{"compound": "KCdCl3 (potassium cadmium chloride)", "space_group": "Pnma, No. 62", "system": "(001) face, Cl-terminated, with Cd beneath, from the bulk band edges", "method": "HSE06", "ionization energy [eV]": 8.75}
{"compound": "clinopyroxene ZnSiO3", "space_group": "C2/c", "system": "(110) surface, ending in O over Zn, from the bulk band edges", "method": "HSE06", "ionization energy [eV]": 9.22}
{"compound": "Tl3BiCl6 (thallium bismuth chloride)", "space_group": "P4_2/m, No. 84", "system": "(001) face, terminated by 2 Cl, with Tl3BiCl2 beneath, from the bulk band edges", "method": "HSE06", "ionization energy [eV]": 7.30}
{"compound": "Sc2WO6", "space_group": "P42/mnm", "system": "(100) surface, ending in O over 2 O, from the bulk band edges", "method": "r2SCAN", "ionization energy [eV]": 7.85}
{"compound": "(100)-oriented RbCrO3Cl surface", "space_group": "P2_1/c, No. 14", "system": "Cl-terminated, with CrO beneath, from the bulk band edges", "method": "HSE06", "ionization energy [eV]": 8.72}
{"compound": "ZrMo2O8", "space_group": "Pmn21", "system": "(110) surface, ending in O over O, O and Mo, from the bulk band edges", "method": "r2SCAN", "ionization energy [eV]": 9.32}
{"compound": "(011)-oriented beta-BiF3 surface", "system": "F-terminated, with Bi beneath, from the bulk band edges", "method": "HSE06", "ionization energy [eV]": 8.20}
{"compound": "Mg2CdZn2Se5", "space_group": "Imm2", "system": "(010) surface, ending in MgSe over MgSe, from the bulk band edges", "method": "HSE06", "ionization energy [eV]": 6.24}
{"compound": "(20-1)-oriented SnTe2S6 surface", "space_group": "C2/m, No. 12", "system": "terminated by 2 S, with S beneath, from the bulk band edges", "method": "HSE06", "ionization energy [eV]": 6.27}
{"compound": "(1-20)-oriented ordered Ge0.4375Si0.5625 surface", "space_group": "P1, No. 1", "system": "Ge3Si5-terminated, with Ge4Si4 beneath, from the bulk band edges", "method": "HSE06", "ionization energy [eV]": 5.18}
{"compound": "Sc3SbO7", "space_group": "C2221", "system": "(110) surface, ending in half a plane of O over O, O, 2 Sc, 2 Sc, O, O, 2 O and 2 O, from the bulk band edges", "method": "r2SCAN", "ionization energy [eV]": 7.11}
{"compound": "(10-1)-oriented NaAuS4O14 surface", "space_group": "P2_1/c, No. 14", "system": "terminated by half a plane of O, with O, S, 2 O, half a plane of O, S, half a plane of O, O, O, NaAu, O, S, O, O, 2 O, half a plane of O and S beneath, from the bulk band edges", "method": "r2SCAN", "ionization energy [eV]": 9.23}